Compound & Case & Functional & Remark & Result \\
\hline
the reaction Ru(chd)(CO)3* + O* → Ru(chd)(CO)2* + CO2* on Ru(0001) precovered with 7.5 O per nm² & 1.59 nm² cell, chd: 1,3-cyclohexadiene & harmonic transition-state theory on RPBE//rev-vdW-DF2 & the barrier may be too low, as DFT didn't follow the whole path; DFT didn't follow the whole path; may be too fast, as any rise to the separated fragments isn't counted & log10 of the forward rate constant in s⁻¹ (200 °C, per site at unit coverages) -9.0; log10 of the forward rate constant in s⁻¹ (300 °C, per site at unit coverages) -5.1; log10 of the forward rate constant in s⁻¹ (400 °C, per site at unit coverages) -2.3 \\
Co(acac)2 adsorbed on Al/Co-terminated CoAl(110) precovered with 5.0 CH3 per nm² & 1.6 nm² cell, acac: acetylacetonate & rev-vdW-DF2 & this method missed its lab check on clean surfaces & adsorption energy (negative if bound) -1.03 eV \\
H/Si(001)-(2×1) & band of the Ge-H stretch of GeH bonded to three Si (one mode per cell) at the reacting site after the step H* + H* → H2(g) (with one atom from each of two neighbouring top atoms that aren't dimerised (SiH-H and GeH-H); each site atom also has an outer H), 2.4 nm² surface cell & DFT-PBEsol & the product may have lower forms & mean length of the stretching bonds 1.546 Å \\
3-atom Al nucleus on Al(111) (homoepitaxy) & most stable configuration found, no reaction with the surface & r2SCAN+rVV10 & this method missed its lab check & binding energy per atom against isolated adatoms (positive if bound) 0.36 eV; energy to detach one atom as an isolated adatom 0.68 eV; energy per atom relative to the bulk metal 0.51 eV; binding energy per atom against free atoms (positive if bound) 3.23 eV \\
ScF3(100) (5-fold-coordinated site) & ligand transfer F* + SiCl2(CH3)2 → Cl* + SiFCl(CH3)2, which hands Cl to a top Sc atom (originally bonded to 5 F), 1.62 nm² supercell & rev-vdW-DF2//r2SCAN+rVV10 & not checked against measurements & adsorption energy before reaction (negative if bound) -0.80 eV; reaction energy (from the separated reactants to the separated products) -0.29 eV; reaction energy (from the separated reactants to the adsorbed products, before desorption) -0.86 eV; desorption energy of the gaseous product 0.57 eV \\
bilayer of WSSe (S-W-Se from the bottom) in AbA AbA stacking & stacking written from the bottom layer up, anion sites capitalized & rev-vdW-DF2 & not checked against measurements & electrostatic potential step (vacuum above minus below) 1392.7 mV \\
reaction Rh(acac)(cod)* + O* → Rh(cyclo[CH2CH2CHCHCH2CHCHCH])(acac)* + OH* on Rh(211) & acac: acetylacetonate, cod: 1,5-cyclooctadiene & rev-vdW-DF2 & further bonds break past the saddle & C-H distance in the transition state (breaking bond) 1.61 Å; H-O distance in the transition state (forming bond) 1.10 Å; magnitude of the transition state's imaginary frequency (rigid slab) 816 cm-1; net Bader charge on the adsorbate in the transition state -0.75 e; zero-point correction to the forward barrier -0.24 eV \\
gaseous MoCl4(OH) & name: tetrachloro(hydroxo)molybdenum & ωB97M-V//ωB97X-D3(BJ) & not checked against measurements; far from the other functionals & vertical ionization energy 9.53 eV \\
elementary step SiCl3N(CH3)2* + * → N(CH3)2* + SiCl3* on tetragonal WSi2(112) with Si termination & - & harmonic transition-state theory on rev-vdW-DF2 & this method missed its lab check on barriers; only an estimate, as no saddle converged & log10 of the forward rate constant in s⁻¹ (200 °C) 0.3; log10 of the forward rate constant in s⁻¹ (300 °C) 2.6; log10 of the forward rate constant in s⁻¹ (400 °C) 4.2; log10 of the backward rate constant in s⁻¹ (300 °C, per site at unit coverages) -7.4; log10 of the reaction probability per collision from the gas (300 °C) -8.0 \\
polar orthorhombic (Pca21) ZrO2 with Gd on 6.25% of the cation sites and compensating vacancies on 1.56% of the O sites & lattice-matched to the polar phase's (111) plane under +2% biaxial strain, own minimum-energy orientation, cation disorder from a single Zr30Gd2O63 SQS & r2SCAN+rVV10 & - & mean Bader charge of Gd 2.22 e; mean Bader charge of Zr 2.69 e; mean Bader charge of O -1.35 e \\
amorphous TiO2 surface with an OH density of 4.1 nm⁻² & reaction O-H* + Ru(EtCp)2 → O-Ru(EtCp)* + EtCpH (Ru(EtCp)2 = bis(ethylcyclopentadienyl)ruthenium) at a full inhibitor layer of butylphosphonic acid (bound by BuPO3H2 + OH* → PC4H10O3* + H2O; 3.4 per nm²), less one molecule per cell,, lateral cell area 1.46 nm², under 10 Pa of gas & transition-state theory on r2SCAN+rVV10 & not checked against measurements; a higher saddle may lie on the way; an unconfirmed saddle; one patch of a glass that a learned potential made; the reference layer relaxed to a lower form; with estimated vibrations & log10 of the prefactor of the reaction from the adsorbed state in s⁻¹ (250 °C) 12.7 \\
Co(iPr-amd)2 adsorbed on Si-terminated CoSi2(111) & iPr-amd: N,N'-diisopropylacetamidinate & rev-vdW-DF2 & - & shortest bond from adsorbate Co to surface Si 2.35 Å; shortest bond from adsorbate Co to surface Co 2.43 Å; shortest bond from adsorbate N to surface Si 1.87 Å; longest C-C bond length within the adsorbate 1.54 Å; longest C-N bond length within the adsorbate 1.51 Å; longest Co-N bond length within the adsorbate 2.19 Å \\
Ru-doped Σ3 (112)[1-10] symmetric tilt grain boundary in bcc Mo & area per solute atom of 0.73 nm² & DFT-r2SCAN & not checked against measurements & free-surface segregation energy from a substitutional site in bulk Mo (negative if bound) (solute at its most stable site on either fracture surface) -0.74 eV \\
polar orthorhombic (Pca21) HfO2 & clamped to the polar phase's (101) plane at +1% biaxial strain, in its own lowest orientation & r2SCAN+rVV10 & - & effective coordination number of Hf 6.8; mean bond length of Hf 2.138 Å; effective coordination number of O 3.4; mean bond length of O 2.137 Å \\
dimerized Ge(100)-(2×1) slab with one Ge–OH and one Ge–H bond per dimer (all Ge–OH on the same side of the row) & band of the rock of CH2 bonded to C and N (mixed with the rock of CH3 bonded to C; rock of CH3 bonded to N; the higher in wavenumber of 2 such; 2 modes per cell) at the reacting site after the step O-H* + Hf(NEtMe)4 → O-Hf(NEtMe)3* + HNEtMe, 1.3 nm² surface cell & DFT-PBEsol & the product may have lower forms & harmonic wavenumber (intensity-weighted mean) 1113 cm-1 \\
the reaction Ni(acac)2* → Ni(acac)* + acac* on Al/Ni-terminated NiAl(110) precovered with 1.8 acac per nm² & 1.64 nm² cell, acac: acetylacetonate & RPBE//rev-vdW-DF2 & DFT didn't follow the whole path; the reactant is unbound in this method, so this means little & activation barrier from the adsorbed reactant 0.89 eV \\